DFT results

With r2SCAN + SOC, we obtain for Cd2GeAs4 (No. 62) (remark: The undoped crystal's own electrons and holes change the coefficient by 10 μV/K or more up to 10¹⁸ per cm³ at 600 K and up to 10¹⁹ at 900 K, and the second set's often at heavier doping and lower temperature too. Those values, of which some even have their sign reversed, hang on the gap, and on giving electrons and holes the same relaxation time. r2SCAN usually makes a gap too narrow. HSE06 gives these bands a gap of 0.66 eV) a thermopower S (undoped, a direction, 300 K) of -428 μV K⁻¹, a thermopower S (undoped, a direction, 600 K) of -115 μV K⁻¹, a thermopower S (undoped, a direction, 900 K) of 23 μV K⁻¹, a Seebeck coefficient along b at zero doping and T = 300 K of -333 μV K⁻¹, a Seebeck coefficient along b at zero doping and T = 600 K of -243 μV K⁻¹ and a Seebeck coefficient along b at zero doping and T = 900 K of -217 μV K⁻¹.

With r2SCAN + SOC, we obtain for Ba2ScTaS6 (P21/c) (remark: The undoped crystal's own electrons and holes change the coefficient by 10 μV/K or more up to 10¹⁹ per cm³ at 900 K, and the second set's often at heavier doping and lower temperature too. Those values, of which some even have their sign reversed, hang on the gap, and on giving electrons and holes the same relaxation time. r2SCAN usually makes a gap too narrow. HSE06 gives these bands a gap of 1.47 eV) an intrinsic carrier density at 600 K of 1e+16 per cm³ and an intrinsic carrier density at 900 K of 6.3e+17 per cm³.

Calculations on holes in Cd2HgSeS2 (No. 36) with r2SCAN + SOC (remark: The undoped crystal's own electrons and holes change the coefficient by 10 μV/K or more up to 10¹⁸ per cm³ at 900 K, and the second set's often at heavier doping and lower temperature too. Those values hang on the gap, and on giving electrons and holes the same relaxation time. r2SCAN usually makes a gap too narrow. HSE06 gives these bands a gap of 1.34 eV) yield a maximum power factor per unit relaxation time (PF/τ) for Seebeck magnitudes ≥ 100 μV/K at 300 K of 7.3 ×10¹⁰ W/(m K² s).

Calculations on CoCuLa2O6 (No. 148) with r2SCAN+U yield an E_hull of 3 meV per atom and a calculated density of 7.08 g cm⁻³.

With DFT-r2SCAN, we obtain for CuInAl4S8 (R3m) (at 300 K) a phonon frequency below which 50% of the heat is carried for a grain size of 100 nm of 63 cm^-1 and a phonon frequency below which 90% of the heat is carried for a grain size of 100 nm of 194 cm^-1.

Calculations on chalcopyrite AgAlS2 (I-42d) (at 300 K) with DFT-r2SCAN yield a phonon frequency below which 50% of the heat is carried for a grain size of 100 nm of 48 cm^-1 and a phonon frequency below which 90% of the heat is carried for a grain size of 100 nm of 343 cm^-1.

With r2SCAN+rVV10, we obtain for ScNa3Br6 (No. 163) (at 300 kelvin) a 100 × F_cubic/F_harmonic at classical thermal displacements of 28, a percentage contribution of four-phonon processes to the scattering of heat-carrying phonons of 18 and a coherence contribution to lattice thermal conductivity in percent of 29.

Calculations on Li8N2Te (No. 109) with DFT-r2SCAN yield a Raman shift Δν̃ of the most intense peak of 583 cm^-1, a percentage share of the strongest Raman line in the spectrum's area of 20, a scattering efficiency of the strongest Raman line of 220 ×10⁻⁹ per cm per sr, a total Raman scattering efficiency of 1100 ×10⁻⁹ per cm per sr and an average electronic contribution to the dielectric constant of 5.48.